formula & symmetry & functional & enthalpy of formation [eV atom⁻¹] & measured \\
\hline
monoclinic MgO$_4$W & - & DFT-r2SCAN & -2.65 & formation enthalpy -1518 kJ/mol \\
NaCl-type AsLa & - & r2SCAN+rVV10 & -1.83 & formation enthalpy -73 kcal/mol (NaCl structure) \\
FeIrO$_8$Sr$_4$ & Cmmm & DFT-r2SCAN & -2.37 & - \\
V3(P2O7)2 & P21/c & r2SCAN+U & -2.50 & - \\
FInO & Fddd & DFT-r2SCAN & -2.30 & - \\
BaZn & Pm-3m & DFT-r2SCAN & -0.16 & - \\
Al$_{12}$O$_{19}$Sr & P6$_3$/mmc & r2SCAN+rVV10 & -3.38 & - \\
Mg$_2$Na$_2$O$_{13}$Si$_5$ & C2/m & DFT-r2SCAN & -2.89 & - \\